Computed values

compound  symmetry  functional  result  experiment
TiCu2Tl2S4  P42/mcm, No. 132  HSE06  theoretical least direct gap 2.23 eV  -
Au2BaSe2  Fmmm, No. 69  HSE06  theoretical least direct gap 1.55 eV  -
BOF  Amm2  HSE06  theoretical least direct gap 8.98 eV  -
BaPa2O6  P63/mmc  HSE06  theoretical least direct gap 5.02 eV; theoretical band gap with spin-orbit coupling 4.73 eV  -
TaCrSiO6  P42nm, No. 102  r²SCAN+U  theoretical least direct gap 2.75 eV  -
HfSc2CaO6  R3, No. 146  HSE06  theoretical least direct gap 6.38 eV  -
iron oxybromide  P21/c, No. 14  r²SCAN+U+rVV10  theoretical least direct gap 2.08 eV  -
grattarolaite (Fe3O7P)  -  PBE  theoretical least direct gap 0.83 eV  -
Cu3NaTe2  R-3m, No. 166  HSE06  theoretical least direct gap 1.04 eV  -
CdCuLaAs2  P3m1, No. 156  HSE06  theoretical least direct gap 1.30 eV; density 6.62 g/cm³; energy above competing phases -9 meV/atom  -
BeNaAs  P63/mmc, No. 194  HSE06  theoretical least direct gap 2.11 eV; density 3.16 g/cm³; energy above competing phases -121 meV/atom  density 3.16 g/cm³ (Ni2In type, directly measured density)
CrLiSe2  P63mc, No. 186  HSE06  theoretical least direct gap 2.04 eV  -
gold(I,III) chloride  P-1, No. 2  HSE06  theoretical least direct gap 1.84 eV  -
La2PbS4  I-42d, No. 122  r²SCAN+rVV10  theoretical least direct gap 2.62 eV  -
Hf2GeSiO8  I-4, No. 82  HSE06  theoretical least direct gap 6.63 eV  -
PtMnSe3  R-3, No. 148  r²SCAN+rVV10  theoretical least direct gap 0.40 eV  -